Si, pair made of Sn at a substitutional site and Te at a substitutional site, charge 0, atom: Te with 3 Si at 2.63 to 2.66 Å and 1 Sn at 2.85 Å, part of the defect by HSE06 ΔSCF on r2SCAN geometries (remark: such values missed their lab check, which had only other elements; one k-point can split like atoms by about 0.3 eV; less sure, as charge may have moved towards the hole) -> Te 3d core-level shift with respect to Te_Si in the +2 charge state -1.42 eV
baddeleyite-type HfO2, Te substitutional on O, charge +2, on the O site with 3 Hf at 2.04 to 2.14 Å, atom: Te with 3 O at 2.17 to 2.78 Å and 8 Hf at 2.60 to 3.47 Å, part of the defect by PBEsol ΔSCF on r2SCAN geometries (remark: such values missed their lab check, which had only other elements) -> Te 3d core-level shift with respect to Te_O in the 0 charge state 2.31 eV
zinc-blende GaP (F-43m), Te on P's site next to interstitial H, charge 0, atom: Te with 4 Ga at 2.61 to 3.03 Å, part of the defect by r2SCAN ΔSCF (remark: such values missed their lab check, which had only other elements; one k-point can split like atoms by about 0.3 eV) -> Te 3d core-level shift with respect to Te_P in the +1 charge state -0.67 eV, initial-state contribution to the Te 3d core-level shift relative to substitutional Te on the P site in charge state +1 -0.69 eV, final-state screening term in ΔEB(Te 3d) relative to Te_P(q = +1) 0.02 eV
CdTe, Cd-on-Te antisite, charge 0, atom: Te with 4 Cd at 2.81 to 3.56 Å, 2.4 Å from the defect by PBEsol ΔSCF on r2SCAN geometries (remark: such values missed their lab check, which had only other elements) -> Te 3d core-level shift (CLS) referenced to the ideal bulk crystal -0.19 eV